With r²SCAN+rVV10 with HSE06 band edges, we obtain for B on Mo's site in 2H-MoTe2 in P63/mmc (remark: this method missed its lab check on levels) a ZPL energy for hole capture by the -1 charge state of 0.61 eV, a reorganization energy for hole capture by the q = -1 defect of 0.08 eV and an emission FWHM at 300 K for hole capture in charge state -1 of 0.15 eV.
With HISS, we obtain for the Mg_C-v_C associate in C in Fd-3m (total magnetic moment 1 μB for q = +1 and 0 μB for q = 0) (remark: the spin is unsure; may be a broken-symmetry spin state; this method missed its lab check) a trap level Et − Ev (+1/0) of 0.57 eV and a donor ionization energy (+1/0) of 5.45 eV.
With r²SCAN with HSE06 band edges, we obtain for the point defect Pᵢ in ScAl₇N₈ in Cm (ordered phase of the alloy) (remark: a lower state may be missing; such peaks were too low in GaN) a free-to-bound emission peak (radiative electron capture, initial q = +1) of 2.31 eV.
With PBEsol ΔSCF on r²SCAN+rVV10 geometries, we obtain for a surface Hf atom (bonded to 5 O and F, and to O of the adsorbate; 3.9 Å below the adsorbate-free surface's top heavy atom; one of 2 alike) beside adsorbed atomic O on amorphous HfO2 with 6.7 F per nm² (coverage 0.84 per nm²) (remark: its lab check passed, but had no case like this; one small patch, and a learned potential made the glass; the surface is metastable, as it has a lower form; its calibration, in a metal, may not carry over; a bond of the surface opens; less sure for a transition metal in a compound) a Hf 4f7/2 binding energy (referenced to the vacuum level of the adsorbate-free surface, calibrated to one measured line) of 22.00 eV.
Calculations on Si₂H₆* → SiH₃SiH₂* + H* on the Ni-terminated (100) surface of δ-Ni₂Si (b < a < c setting) with 2.9 PF₃/nm² preadsorbed (supercell area of 1.05 nm²) with r²SCAN+rVV10//rev-vdW-DF2 (remark: the same calculation in rev-vdW-DF2 missed its lab check on clean surfaces' barriers; the layer rearranges into a higher form than its reference, and a lower one may exist; it may split as it lands) yield an ETS − EIS, with the adsorbed reactant as initial state of 0.01 eV.
With optB86b-vdW on r²SCAN geometries, we obtain for Au migration by the vacancy mechanism in MoC in P-6m2 (on Mo's site, paired with a vacancy of Mo, rich limits set by the pure elements or spontaneous vacancies, ignoring other compounds) (remark: the same calculation in r2SCAN missed its lab check; diffusion in real samples may be far faster) a Mo-rich activation energy for diffusion via equilibrium vacancies of 8.65 eV and a C-rich activation energy for diffusion via equilibrium vacancies of 8.20 eV.
Calculations on LiF in Fm-3m (tensile loading in the [100] direction, uniaxial stress state) with RPBE (remark: past the first instability in r2SCAN) yield a true stress σ at a tensile strain of 14.4% of 3.38 GPa, a true stress σ at a tensile strain of 15% of 3.38 GPa, a true stress σ at a tensile strain of 17.5% of 3.34 GPa and a true stress σ at a tensile strain of 20% of 3.21 GPa.
Calculations on Ti on the Si site at the tetragonal MoSi₂(110)/Si-terminated 3C-SiC(111) coincidence interface (A = 0.71 nm² per solute, coincidence lattice of 4:9 surface meshes, azimuthal rotation 0.1°, SiC strained by -2% and -2.3%) with RPBE (remark: not checked against measurements; an idealized interface, with no sites tried inside the SiC) yield a segregation energy at the most stable site, relative to a substitutional site in bulk MoSi₂ (negative = favorable segregation) of -1.94 eV.